Calculated properties

Fe<sub>2</sub>Ni intermetallic [Cmmm] by SevenNet-l3i5 (machine-learned potential) -> energy relative to the I4/mmm order -46.01 meV/atom
PtPd<sub>2</sub> intermetallic [Cmcm] by LDA (VWN) (remark: doubtful: it includes the strain energy of another functional's geometry) -> energy relative to the I4/mmm order -6.173 meV/atom